Calculated properties

Crystal	System	Theory	Remark	Log10 of the rate constant of crossing the barrier in s⁻¹ (from the adsorbed state, 400 °C)
amorphous SiO2 with 4.1 OH per nm²	reaction O-H* + SiI4 → O-SiI3* + HI (first ligand exchange), 1.45 nm² cell	transition-state theory on HSE06-D3(BJ)//r²SCAN+rVV10 with a ωB97M-V cluster correction	r2SCAN+rVV10 missed its lab check on barriers; one patch of a glass that a learned potential made	1.4